* Al3Ta, thin (100)-oriented layer, thickness t ≈ 8 Å: PBEsol+SOC DOS within ~0.2 eV of E_F 0.524 states/eV per atom
* (0001) trigonal Ag2Li surface [P-3m1], 13.7-Å-thick slab: WC+SOC DOS within ~0.2 eV of E_F 0.294 states/eV per atom